Simulation summary

According to r²SCAN+rVV10, trigonal Ga$_3$Zn$_9$Mo$_2$ (space group No. 164) has a mass density of 7.52 g cm⁻³, a signed distance to the hull of all other phases (positive above) of -28 meV atom⁻¹, an atomisation energy per atom of 2.70 eV/atom and a N(E$_F$) of 0.24 per eV per atom.
At the DFT-r2SCAN level, Fe2Co13 (space group C2/m) shows a mass density of 8.88 g cm⁻³, a signed distance to the hull of all other phases (positive above) of 53 meV atom⁻¹, an atomisation energy per atom of 4.72 eV/atom and a N(E$_F$) of 0.67 per eV per atom.
At the DFT-r2SCAN level, monoclinic Co$_{32}$B$_{31}$Cl (space group No. 6) (spin polarisation off) shows a mass density of 7.59 g cm⁻³, an atomisation energy per atom of 5.56 eV/atom and a N(E$_F$) of 0.249 per eV per atom.
At the DFT-r2SCAN level, tetragonal Ta$_2$N (space group No. 129) shows a mass density of 15.86 g cm⁻³, a signed distance to the hull of all other phases (positive above) of 204 meV atom⁻¹, an atomisation energy per atom of 7.73 eV/atom and a N(E$_F$) of 0.50 per eV per atom. Experimentally, Ta2N (P63/mmc) has a cohesive energy of 7.98 eV per atom (atomization enthalpy at 298 K, thermochemical cycle). Experimentally, Ta2N (hexagonal, P63/mmc) has a density of 15.86 g/cm³ (theoretical (X-ray) density).
According to r²SCAN+U, BaSr2V2O8 (space group R-3m) has a mass density of 4.77 g cm⁻³ and a signed distance to the hull of all other phases (positive above) of 0 meV atom⁻¹.
According to DFT-r2SCAN, pyrophanite (MnTiO3) (space group R-3) has a mass density of 4.66 g cm⁻³, a signed distance to the hull of all other phases (positive above) of -34 meV atom⁻¹ and an atomisation energy per atom of 6.11 eV/atom. Measurements on MnTiO3 (R-3) find a density of 4.55 g/cm³.
According to DFT-r2SCAN, cubic Tc$_2$TaZr (space group No. 225) has a mass density of 11.65 g cm⁻³, a signed distance to the hull of all other phases (positive above) of 4 meV atom⁻¹, an atomisation energy per atom of 7.04 eV/atom and a N(E$_F$) of 0.77 per eV per atom.
At the DFT-r2SCAN level, orthorhombic Al$_2$Cu$_4$Ce (space group No. 62) shows a mass density of 6.90 g cm⁻³, an atomisation energy per atom of 4.15 eV/atom and a N(E$_F$) of 0.536 per eV per atom.
At the r²SCAN+U level, monoclinic ScCu$_{24}$Ba$_7$O$_{32}$ (space group No. 8) shows a mass density of 5.45 g cm⁻³, a signed distance to the hull of all other phases (positive above) of 62 meV atom⁻¹ and a N(E$_F$) of 0.14 per eV per atom.
According to r²SCAN+rVV10, Gd3CuO6 (space group Ia-3) has a mass density of 7.42 g cm⁻³, a signed distance to the hull of all other phases (positive above) of 202 meV atom⁻¹ and an atomisation energy per atom of 6.24 eV/atom.
At the r²SCAN+rVV10 level, monoclinic Ga$_4$Sc$_3$La$_2$ (space group No. 14) shows a mass density of 5.44 g cm⁻³, a signed distance to the hull of all other phases (positive above) of -3 meV atom⁻¹, an atomisation energy per atom of 4.36 eV/atom and a N(E$_F$) of 0.59 per eV per atom.
According to r²SCAN+rVV10, tetragonal Cd$_2$GeSiP$_4$ (space group No. 82) has a mass density of 4.31 g cm⁻³, a signed distance to the hull of all other phases (positive above) of 0 meV atom⁻¹ and an atomisation energy per atom of 3.43 eV/atom.
At the r²SCAN+rVV10 level, rhombohedral Mg$_4$GeSi (space group No. 166) shows a mass density of 2.59 g cm⁻³, a signed distance to the hull of all other phases (positive above) of 0 meV atom⁻¹ and an atomisation energy per atom of 2.97 eV/atom.
At the DFT-r2SCAN level, orthorhombic Hg$_2$Rh$_2$B (space group No. 63) shows a mass density of 13.68 g cm⁻³, a signed distance to the hull of all other phases (positive above) of 99 meV atom⁻¹, an atomisation energy per atom of 3.73 eV/atom and a N(E$_F$) of 0.34 per eV per atom.
At the DFT-PBEsol level, cubic Pa$_{15}$SbN$_{16}$ (space group No. 229) shows a mass density of 13.31 g cm⁻³, a signed distance to the hull of all other phases (positive above) of 161 meV atom⁻¹ and a N(E$_F$) of 0.63 per eV per atom.
According to DFT-r2SCAN, tetragonal Ga$_2$Co$_5$Mn (space group No. 123) has a mass density of 8.81 g cm⁻³, a signed distance to the hull of all other phases (positive above) of -25 meV atom⁻¹, an atomisation energy per atom of 4.24 eV/atom and a N(E$_F$) of 0.38 per eV per atom.
According to DFT-r2SCAN, arsenopyrite-type RuSbTe (space group No. 14) has a mass density of 8.64 g cm⁻³, a signed distance to the hull of all other phases (positive above) of -37 meV atom⁻¹ and an atomisation energy per atom of 4.08 eV/atom. In the lab, it shows a density of 8.87 g/cm³ (arsenopyrite type, 298 K, X-ray density).
According to r²SCAN+U, ZnVO(PO4) (space group C2/c) has a mass density of 4.11 g cm⁻³ and a signed distance to the hull of all other phases (positive above) of 24 meV atom⁻¹.
According to DFT-r2SCAN, orthorhombic Cu$_3$Ca$_4$Si (space group No. 25) has a mass density of 3.28 g cm⁻³, a signed distance to the hull of all other phases (positive above) of 46 meV atom⁻¹, an atomisation energy per atom of 3.31 eV/atom and a N(E$_F$) of 0.50 per eV per atom.
According to DFT-r2SCAN, tetragonal WSrO$_4$ has a mass density of 6.33 g cm⁻³, a signed distance to the hull of all other phases (positive above) of -122 meV atom⁻¹ and an atomisation energy per atom of 6.41 eV/atom. When it is measured, the density is 6.35 g/cm³ (scheelite, calculated from X-ray cell).
At the r²SCAN+rVV10 level, hexagonal Mo$_3$SrTe$_3$ (space group No. 176) shows a mass density of 7.29 g cm⁻³, a signed distance to the hull of all other phases (positive above) of 78 meV atom⁻¹ and an atomisation energy per atom of 4.59 eV/atom.
According to DFT-r2SCAN, cubic AlTc$_2$Pa (space group No. 225) has a mass density of 11.08 g cm⁻³, a signed distance to the hull of all other phases (positive above) of 48 meV atom⁻¹, an atomisation energy per atom of 6.00 eV/atom and a N(E$_F$) of 0.96 per eV per atom.
According to r²SCAN+rVV10, CuC6O4N6H4 (space group C2/m) has a mass density of 1.95 g cm⁻³, a signed distance to the hull of all other phases (positive above) of 557 meV atom⁻¹ and an atomisation energy per atom of 4.75 eV/atom.
According to DFT-r2SCAN, monoclinic AuPdO$_2$ (space group No. 12) has a mass density of 10.04 g cm⁻³, a signed distance to the hull of all other phases (positive above) of 41 meV atom⁻¹, an atomisation energy per atom of 3.64 eV/atom and a N(E$_F$) of 0.10 per eV per atom.
According to DFT-r2SCAN, tetragonal ZrAsSe (space group No. 129) has a mass density of 6.83 g cm⁻³, a signed distance to the hull of all other phases (positive above) of 89 meV atom⁻¹, an atomisation energy per atom of 4.89 eV/atom and a N(E$_F$) of 0.36 per eV per atom.
At the DFT-r2SCAN level, hexagonal Ni$_3$MnGe$_2$ (space group No. 194) shows a mass density of 8.41 g cm⁻³, a signed distance to the hull of all other phases (positive above) of 30 meV atom⁻¹, an atomisation energy per atom of 4.42 eV/atom and a N(E$_F$) of 0.56 per eV per atom.
At the DFT-r2SCAN level, hexagonal Mo$_2$Sc$_3$Ge$_3$ (space group No. 193) shows a mass density of 6.45 g cm⁻³, a signed distance to the hull of all other phases (positive above) of 18 meV atom⁻¹, an atomisation energy per atom of 5.04 eV/atom and a N(E$_F$) of 0.49 per eV per atom.
According to revTPSS, Zr10Si3Sb3 (space group P-62m) has a mass density of 6.88 g cm⁻³ and a N(E$_F$) of 0.63 per eV per atom.
At the DFT-r2SCAN level, ThCr2Si2-type SmIr2Si2 shows a mass density of 11.71 g cm⁻³, a signed distance to the hull of all other phases (positive above) of -97 meV atom⁻¹ and a N(E$_F$) of 0.38 per eV per atom.
According to DFT-r2SCAN, hexagonal GaMgY (space group No. 189) has a mass density of 4.51 g cm⁻³, a signed distance to the hull of all other phases (positive above) of -52 meV atom⁻¹, an atomisation energy per atom of 3.48 eV/atom and a N(E$_F$) of 0.11 per eV per atom.
At the DFT-r2SCAN level, tetragonal InRuSc$_2$ (space group No. 123) shows a mass density of 6.57 g cm⁻³, a signed distance to the hull of all other phases (positive above) of -31 meV atom⁻¹, an atomisation energy per atom of 4.84 eV/atom and a N(E$_F$) of 0.31 per eV per atom.
At the r²SCAN+U level, ludwigite-type Ni$_5$SnO$_{10}$B$_2$ (space group No. 62) shows a mass density of 5.63 g cm⁻³ and a signed distance to the hull of all other phases (positive above) of -23 meV atom⁻¹.